DFT results

Compound, Space group, Case, Theory, Remark, Result
h-BN, -, "Mn atom occupying a B lattice site, growth conditions chosen to minimise the dopant's formation energy, chemical potentials of -0.42 eV (Mn) and -1.77 eV (B) referenced to the elements", r²SCAN+rVV10 with HSE06 band edges, not converged with the cell's size; an unsure finite-size correction; not checked against measurements, E_form at the VBM (q = +2) 1.66 eV
Al7BN8, "Cm, No. 8", "Mo atom occupying a B lattice site, chemically ordered alloy, growth conditions giving the lowest formation energy, Δμ(Mo) = 0 eV, Δμ(B) = -1.66 eV with respect to elemental Mo and B", r²SCAN with HSE06 band edges, the host itself is unstable; the chemical potentials are unsure; an unsure finite-size correction; not checked against measurements, E_form at the VBM (q = +3) -5.33 eV; E_form at the VBM (q = -4) 20.41 eV
t-ZrO2, -, "Pd atom occupying a Zr lattice site, growth conditions chosen to minimise the dopant's formation energy, chemical potentials of -0.08 eV (Pd) and -8.96 eV (Zr) referenced to the elements", r²SCAN with HSE06 band edges, not checked against measurements, E_form at the VBM (q = -1) 5.07 eV; E_form at the VBM (q = -2) 7.82 eV; E_form at the VBM (q = -3) 11.72 eV; E_form at the VBM (q = -4) 15.97 eV; formation energy with the Fermi level at midgap 2.11 eV
cubic diamond (C), -, "substitutional F dopant, growth conditions chosen to minimise the dopant's formation energy, chemical potentials of -2.54 eV (F) and 0.12 eV (C) referenced to the elements", r²SCAN with HSE06 band edges, not checked against measurements, E_form at the VBM (q = 0) 9.38 eV; E_form at the VBM (q = -1) 13.01 eV; formation energy with the Fermi level at midgap 9.38 eV
α-SnO, "P4/nmm, No. 129", "Bi atom occupying a Sn lattice site, growth conditions chosen to minimise the dopant's formation energy, chemical potentials of 0 eV (Bi) and 0 eV (Sn) referenced to the elements", r²SCAN+rVV10 with HSE06 band edges + a hydrogenic model with r²SCAN's band mass, an unsure finite-size correction; not checked against measurements, E_form at the VBM (q = 0) 1.29 eV
3C-SiC, -, "vanadium atom occupying a Si lattice site, growth conditions chosen to minimise the dopant's formation energy, chemical potentials of -1.21 eV (V) and -0.59 eV (Si) referenced to the elements", r²SCAN with HSE06 band edges, not checked against measurements, E_form at the VBM (q = +1) 1.14 eV; E_form at the VBM (q = -1) 5.05 eV; formation energy with the Fermi level at midgap 2.25 eV
α-Si3N4, P31c, "Ta on Si's site, on the 6c site with 4 N neighbours at a mean 1.74 Å, in the growth that favours it most, with chemical potentials relative to the elements of -1.67 eV for Ta and -1.6 eV for Si", r²SCAN with HSE06 band edges, an unsure finite-size correction; not checked against measurements, E_form at the VBM (q = -3) 18.24 eV; E_form at the VBM (q = -4) 24.20 eV; E_form at the VBM (q = -5) 30.73 eV
ZnInGaO4, "R3m, No. 160", "Ba atom occupying a Ga lattice site, growth conditions chosen to minimise the dopant's formation energy, chemical potentials of -5.24 eV (Ba) and -3.76 eV (Ga) referenced to the elements", r²SCAN with HSE06 band edges, not converged with the cell's size; not checked against measurements, E_form at the VBM (q = +1) 5.37 eV; E_form at the VBM (q = 0) 4.50 eV; E_form at the VBM (q = -1) 5.82 eV; formation energy with the Fermi level at midgap 4.31 eV
cubic CdS, "F-43m, No. 216", "P interstitial, dopant-favourable growth limit, μ_P − μ_P(elemental) = 0 eV", r²SCAN with HSE06 band edges, a lower state may be missing; an unsure finite-size correction; not checked against measurements, E_form at the VBM (q = +3) 0.02 eV
trigonal Te, P3121, "interstitial Mo, in the growth that favours it most, with chemical potentials relative to the elements of -0.92 eV for Mo", r²SCAN+rVV10 with HSE06 band edges, an unsure finite-size correction; a lower state may be missing; not checked against measurements, E_form at the VBM (q = -3) 4.88 eV; E_form at the VBM (q = -4) 5.82 eV; formation energy with the Fermi level at midgap 2.75 eV
Pb2ZrTiO6, R3m, "interstitial Mo, in the growth that favours it most, with chemical potentials relative to the elements of -1.9 eV for Mo", r²SCAN with HSE06 band edges, a lower state may be missing; not checked against measurements, E_form at the VBM (q = +5) -5.72 eV; E_form at the VBM (q = +4) -3.98 eV; E_form at the VBM (q = +3) -2.02 eV; E_form at the VBM (q = +2) 0.39 eV; E_form at the VBM (q = +1) 3.07 eV; E_form at the VBM (q = 0) 6.13 eV
GaAl3P4, P-43m, "Bi on P's site, an ordered alloy, in the growth that favours it most, with chemical potentials relative to the elements of 0 eV for Bi and -1 eV for P", r²SCAN with HSE06 band edges, an unsure finite-size correction; not checked against measurements, E_form at the VBM (q = +3) 1.56 eV
CuAu-ordered GaAlAs2, P-4m2, "B on Al's site, an ordered alloy, in the growth that favours it most, with chemical potentials relative to the elements of -0.24 eV for B and -1.25 eV for Al", r²SCAN with HSE06 band edges, not checked against measurements, E_form at the VBM (q = 0) 1.06 eV; formation energy with the Fermi level at midgap 1.06 eV
B-Ta2O5, -, "Cr interstitial, dopant-favourable growth limit, μ_Cr − μ_Cr(elemental) = 0 eV", r²SCAN with HSE06 band edges, a lower state may be missing; not checked against measurements, E_form at the VBM (q = +3) -10.75 eV; E_form at the VBM (q = +2) -6.77 eV; E_form at the VBM (q = +1) -2.69 eV; E_form at the VBM (q = 0) 1.56 eV; formation energy with the Fermi level at midgap -3.64 eV
rutile TiO2, "P4_2/mnm, No. 136", "Br atom occupying an O lattice site, growth conditions chosen to minimise the dopant's formation energy, chemical potentials of -1.1 eV (Br) and -3.71 eV (O) referenced to the elements", r²SCAN with HSE06 band edges + a polaron self-interaction correction, not converged with the cell's size; not checked against measurements, E_form at the VBM (q = 0) 3.37 eV
Dy2O3, "Ia-3, No. 206", "As interstitial, dopant-favourable growth limit, μ_As − μ_As(elemental) = 0 eV", r²SCAN with HSE06 band edges, a lower state may be missing; an unsure finite-size correction; the guest's 4f shell is frozen; not checked against measurements, E_form at the VBM (q = +5) -5.62 eV; E_form at the VBM (q = +4) -4.37 eV; E_form at the VBM (q = +3) -4.01 eV; formation energy with the Fermi level at midgap 4.17 eV
tetragonal BaTiO3, -, "Ge atom occupying a Ba lattice site, growth conditions chosen to minimise the dopant's formation energy, chemical potentials of 0 eV (Ge) and -4.07 eV (Ba) referenced to the elements", r²SCAN with HSE06 band edges, the perfect host is probably unstable at 0 K; not checked against measurements, E_form at the VBM (q = +2) -2.19 eV; E_form at the VBM (q = +1) -0.66 eV; E_form at the VBM (q = 0) 1.08 eV; formation energy with the Fermi level at midgap 0.99 eV
B4C, "Cm, No. 8", "W interstitial, dopant-favourable growth limit, μ_W − μ_W(elemental) = -0.78 eV", r²SCAN with HSE06 band edges, a lower state may be missing; not checked against measurements, E_form at the VBM (q = +2) 5.42 eV; E_form at the VBM (q = +1) 7.06 eV; E_form at the VBM (q = 0) 8.73 eV; E_form at the VBM (q = -1) 11.45 eV; E_form at the VBM (q = -2) 14.63 eV; E_form at the VBM (q = -3) 18.37 eV
corundum (Al2O3), -, "Sb atom occupying an Al lattice site, growth conditions chosen to minimise the dopant's formation energy, chemical potentials of 0 eV (Sb) and -4.66 eV (Al) referenced to the elements", r²SCAN with HSE06 band edges, an unsure finite-size correction; not checked against measurements, E_form at the VBM (q = -4) 34.32 eV
hexagonal La2O3, -, "W atom occupying a La lattice site, chemical potentials referenced to the elemental phases", hybrid DFT (HSE06), a hybrid suits this metal reservoir poorly; not checked against measurements, E_form at the VBM (q = -2) 15.71 eV; E_form at the VBM (q = -3) 20.34 eV
rutile MgF2, -, "Si interstitial, dopant-favourable growth limit, μ_Si − μ_Si(elemental) = 0 eV", r²SCAN with HSE06 band edges, a lower state may be missing; an unsure finite-size correction; not checked against measurements, E_form at the VBM (q = +4) -14.20 eV; E_form at the VBM (q = -3) 34.03 eV; E_form at the VBM (q = -4) 43.72 eV
2H-MoS2, P63/mmc, "C on Mo's site, in the growth that favours it most, with chemical potentials relative to the elements of 0 eV for C and -2.97 eV for Mo", r²SCAN+rVV10 with HSE06 band edges, the defect may not keep this charge in a larger cell; not checked against measurements, E_form at the VBM (q = +2) 5.75 eV
alpha-AlF3, "R-3c, No. 167", "N interstitial, dopant-favourable growth limit, μ_N − μ_N(elemental) = -1.03 eV", r²SCAN with HSE06 band edges, a lower state may be missing; not checked against measurements, E_form at the VBM (q = +2) 2.61 eV; E_form at the VBM (q = +1) 3.61 eV; E_form at the VBM (q = 0) 6.58 eV; E_form at the VBM (q = -1) 13.63 eV; E_form at the VBM (q = -2) 22.53 eV; formation energy with the Fermi level at midgap 6.58 eV
fluorite CaF2, -, "Ga atom occupying a Ca lattice site, growth conditions chosen to minimise the dopant's formation energy, chemical potentials of 0 eV (Ga) and -4.95 eV (Ca) referenced to the elements", r²SCAN with HSE06 band edges, not checked against measurements, E_form at the VBM (q = +1) -4.11 eV; E_form at the VBM (q = 0) 1.98 eV; E_form at the VBM (q = -1) 7.38 eV; E_form at the VBM (q = -2) 16.88 eV; formation energy with the Fermi level at midgap 0.61 eV
anosovite-type Ta3N5, -, "Si interstitial, at Δμ(Si) = -1.62 eV vs. the element", r²SCAN with HSE06 band edges, a lower state may be missing; not checked against measurements, E_form at the VBM (q = +4) -4.42 eV; E_form at the VBM (q = +2) -0.17 eV; formation energy with the Fermi level at midgap 0.12 eV
ScAl7N8, Cm, "interstitial Zn, an ordered alloy, in the growth that favours it most, with chemical potentials relative to the elements of 0 eV for Zn", r²SCAN with HSE06 band edges, a lower state may be missing; not converged with the cell's size; not checked against measurements, E_form at the VBM (q = -1) 11.71 eV; E_form at the VBM (q = -2) 16.97 eV
zinc-blende InP, F-43m, "B on P's site, in the growth that favours it most, with chemical potentials relative to the elements of -0.28 eV for B and -0.71 eV for P", r²SCAN+rVV10 with HSE06 band edges, not checked against measurements, E_form at the VBM (q = 0) 3.59 eV; E_form at the VBM (q = -1) 3.70 eV; E_form at the VBM (q = -2) 4.37 eV; formation energy with the Fermi level at midgap 2.95 eV
diamond-cubic Ge, -, "substitutional Sr dopant, growth conditions chosen to minimise the dopant's formation energy, chemical potentials of -1.68 eV (Sr) and 0 eV (Ge) referenced to the elements", r²SCAN with HSE06 band edges, an unsure finite-size correction; not converged with the cell's size; not checked against measurements, E_form at the VBM (q = 0) 3.86 eV; E_form at the VBM (q = -1) 4.09 eV; E_form at the VBM (q = -2) 4.50 eV; formation energy with the Fermi level at midgap 3.71 eV
HfZrO4, P21, "Ga on Zr's site, an ordered alloy, in the growth that favours it most, with chemical potentials relative to the elements of -3.57 eV for Ga and -9.04 eV for Zr", r²SCAN with HSE06 band edges, not checked against measurements, E_form at the VBM (q = +1) 1.34 eV; E_form at the VBM (q = 0) 2.51 eV; E_form at the VBM (q = -1) 3.44 eV; formation energy with the Fermi level at midgap 0.59 eV
2H-MoSe2, -, "B atom occupying a Mo lattice site, growth conditions chosen to minimise the dopant's formation energy, chemical potentials of -0.44 eV (B) and -2.2 eV (Mo) referenced to the elements", r²SCAN+rVV10 with HSE06 band edges, not checked against measurements, E_form at the VBM (q = -2) 4.91 eV; E_form at the VBM (q = -3) 6.34 eV
rutile GeO2, P42/mnm, "Mg on Ge's site, in the growth that favours it most, with chemical potentials relative to the elements of -5.21 eV for Mg and -3.25 eV for Ge", r²SCAN with HSE06 band edges + a polaron self-interaction correction, not checked against measurements, E_form at the VBM (q = -1) 4.64 eV
2H-WS2, -, "Ni interstitial, dopant-favourable growth limit, μ_Ni − μ_Ni(elemental) = 0 eV", r²SCAN+rVV10 with HSE06 band edges, a lower state may be missing; not checked against measurements, E_form at the VBM (q = +1) 0.52 eV; E_form at the VBM (q = 0) 0.64 eV; formation energy with the Fermi level at midgap 0.64 eV